Simulation summary

formula, space group, case, functional, remark, result
SiCl₂N(CH₃)₂* → N(CH₃)₂* + SiCl₂* on the Si-terminated TiSi(210) surface (b < c < a), -, -, RPBE//rev-vdW-DF2, -, activation barrier from the adsorbed reactant 0.60 eV
bare monoclinic HfO2(-111), -, "ordered monolayer of the amine C6H7N (R-NH2 → RNH2*, R = phenyl)", optB88-vdW on rev-vdW-DF2 geometries, "not checked against measurements; a small difference, which magnifies errors; at one density or more, protons moved, so the layer isn't quite the equation's product", "reaction energy per added molecule (on going from 2.29 to 4.58 per nm², negative if favourable) -1.0 eV"
aluminium oxide (Al₂O₃), "R3̄c, #167", "corundum-type, isotropic in-plane tensile strain in (112̄0), zero stress normal to the plane", r2SCAN, -, biaxial modulus (at small strain) 548 GPa
Ga₈Ag₃Y₃, "Immm, #71", r2SCAN-optimized geometry with lattice parameters a < b < c, LAK + Boltzmann transport with a constant relaxation time, the same calculation in r2SCAN missed its lab check on Hall coefficients for a constant mean free path, ordinary weak-field Hall coefficient at 295 K (negative if electron-like) (field along a) -12.9 ×10⁻¹⁰ m³/C; ordinary weak-field Hall coefficient at 295 K (negative if electron-like) (field along b) -5.19 ×10⁻¹⁰ m³/C; ordinary weak-field Hall coefficient at 295 K (negative if electron-like) (field along c) -14.3 ×10⁻¹⁰ m³/C; ordinary weak-field Hall coefficient at 295 K (negative if electron-like) (averaged over directions) -10.8 ×10⁻¹⁰ m³/C
amorphous Zn2SiO4, -, "reaction Si-O + H2O → Si-OH + H-O of one molecule with one Si-O bond, at one 1.65 Å bond picked as typical, with the attacked Si bonded to 4 O, and the leaving O to 1 Si and 2 Zn at angles of 117° and 134° to the bond", r²SCAN+rVV10, a learned potential made the glass, "computed gap of the cell at Γ (before the molecule comes) 2.75 eV; computed gap of the cell at Γ (with the molecule beside it, before it reacts) 2.80 eV; computed gap of the cell at Γ (in the product) 2.65 eV"
neutral Sb atom interacting with a neutral Ta atom in vacuum, -, "classical trajectories on the repulsive branch of the lowest potential curve found, at the stated c.m. energy", scalar-relativistic MP2, not checked against measurements, momentum-transfer cross section (at 100 eV) 5.62 Å²
zinc-blende InP, F-43m, "N on P's site next to a vacancy of P, in the lowest form on its migration path", r2SCAN, a rival form or path lies close; this method missed its lab check, "relaxation volume (charge +1, Fermi level at the valence band top) -32.4 Å³; relaxation volume (charge +1, Fermi level at the conduction band bottom) -18.7 Å³"
adsorbate-free Mo(110), -, "Si atom (bonded to N and 3 C; one of 2 alike) of intact adsorbed SiMe3(NHSiMe3), surface coverage 0.89 nm⁻²", RPBE ΔSCF on r²SCAN+rVV10 geometries, "its lab check passed, but had no case like this; the hole is probably overscreened in this small cell", "core-level Si 2p3/2 binding energy (from the Fermi level, calibrated to one measured line) 101.21 eV"
an adatom of Mg on free-standing monolayer h-BN, -, -, dielectric-dependent range-separated hybrid r²SCAN, the conduction band edge is a weakly bound state; such values missed their lab check, transition level below conduction band (+1/0) 5.19 eV
amorphous indium-gallium oxide (1:1 In:Ga), -, "O atom (bonded to 3 In and 1 Ga; 2.59 Å from the defect) at an O vacancy holding two H (charge +2; as one H on metal and a hydroxyl; the missing O was bonded to 2 In and 1 Ga; nearest metals Ga at 1.9 Å, In at 2.3 Å, In at 2.3 Å, Ga at 3.6 Å and In at 3.7 Å)", r2SCAN, such values missed their lab check; a learned potential made the glass, quadrupole coupling C_Q of ¹⁷O -2.05 MHz; field-gradient asymmetry η 0.73
rhombohedral YOF, R-3m, Ta on Y's site, r2SCAN, this charge state isn't settled, Bader charge of the Ta atom (defect charge -2) 1.41 e
adsorbate-free Cu(111), -, "Cl atom (bonded to Mo, and to 2 Cu of the surface; one of 2 alike) of intact adsorbed MoOCl4, surface coverage 1.14 nm⁻²", r²SCAN ΔSCF on r²SCAN+rVV10 geometries, "its lab check passed, but had no case like this; at best metastable, as a reacted form is lower", "core-level Cl 2p3/2 binding energy (from the Fermi level, calibrated to one measured line) 198.76 eV"